First-principles data

| crystal | symmetry | functional | shear modulus G [GPa] | Young's modulus of elasticity [GPa] | experimental value |
|---|---|---|---|---|---|
| Li1 O4 Si1 V1 | Cmcm | r2SCAN meta-GGA | 83 | 211 | - |
| Ti2NbTc | Fm-3m | r2SCAN meta-GGA | 19 | 54 | - |
| LiPd2Al | I4/mmm | r2SCAN meta-GGA | 48 | 129 | - |
| Al2 Fe1 Os2 | I4/mmm | r2SCAN meta-GGA | 140 | 348 | - |
| Au1 K1 Se2 | P4/mbm | r2SCAN+rVV10 | 14 | 36 | - |
| Pa2 Si2 Zn1 | P4/mbm | r2SCAN meta-GGA | 74 | 183 | - |
| Fe2 Ge1 Mn1 | P4/mmm | r2SCAN meta-GGA | 79 | 205 | - |
| Ge2 Mn1 O6 | P4_2/mnm | r2SCAN meta-GGA | 144 | 364 | - |
| Co2 Ge1 Li1 | Fm-3m | r2SCAN meta-GGA | 105 | 249 | - |
| Mn1 N1 Ti3 Zn2 | Fd-3m | GGA-PBEsol | 92 | 231 | - |
| Ca1 Mn2 O12 Sr3 W2 | P1 | r2SCAN+U | 64 | 167 | - |
| Mn3 Mo1 N4 | P-43m | r2SCAN meta-GGA | 52 | 138 | - |
| FeRu4AlB2 | P-6m2 | r2SCAN meta-GGA | 128 | 327 | - |
| BaCaPb2Sn2 | R-3m | r2SCAN meta-GGA | 21 | 52 | - |
| Fe1 Li2 O14 P4 V1 | P1 | r2SCAN+U | 48 | 117 | - |
| Au1 Tl1 Zr1 | F-43m | r2SCAN meta-GGA | 47 | 123 | - |
| Ba4 Mo3 O12 Tc1 | Im-3m | r2SCAN meta-GGA | 94 | 241 | - |
| Se1 Ti2 | P4/nmm | r2SCAN meta-GGA | 34 | 81 | - |
| Li1 Se1 Te1 Y1 | R3m | r2SCAN+rVV10 | 24 | 59 | - |
| LiCl (lithium chloride) | F-43m | r2SCAN+rVV10 | 9 | 24 | LiCl (NaCl structure, Fm-3m): Young's modulus = 47.97 GPa (polycrystal, 298 K, Voigt-Reuss-Hill average of single-crystal constants, from single-crystal elastic constants); LiCl (rock salt, Fm-3m): shear modulus = 19.23 GPa (295 K, Hill average of single-crystal constants, ultrasonic pulse) |
| C13 F4 K1 N1 Ni1 | P1 | r2SCAN+rVV10 | 55 | 133 | - |
| Sr7Cu4Tc6O21 | P-1 | r2SCAN+U | 61 | 163 | - |
| Ge1 Ni2 V3 | Fd-3m | r2SCAN meta-GGA | 101 | 256 | - |
| Ga1 Ge1 Li2 Mn4 | P4/mmm | r2SCAN meta-GGA | 47 | 116 | - |
| Ce1 Cs2 F6 | C2/c | r2SCAN+rVV10 | 16.5 | 43.5 | - |
| Ni2 O4 Zn1 | I4_1/amd | r2SCAN+U | 69 | 185 | - |
| Ba1 Be1 O2 | Cmce | r2SCAN meta-GGA | 38 | 101 | - |
| B6 Ce1 Fe1 Mn1 | C2/m | r2SCAN meta-GGA | 193.6 | 442 | - |
| Al1 Co5 Ni6 | Pmmm | r2SCAN meta-GGA | 97 | 253 | - |
| Cu4 O3 | I4_1/amd | r2SCAN+rVV10 | 21.8 | 62.2 | - |
| NaMnVO4 | Pnma | r2SCAN+U+rVV10 | 38 | 101 | - |
| O6 Sb1 Y3 | I2_13 | r2SCAN meta-GGA | 51 | 135 | - |